1. wurtzite GaN (P63mc), Ca on Ga's site next to Zn on Ga's site, charge -1, spin 1/2, about Cs symmetry: PBEsol on HSE06 geometries total calcium spin population 0.04 electrons, total gallium spin population 0.00 electrons, total nitrogen spin population 0.93 electrons, total zinc spin population 0.03 electrons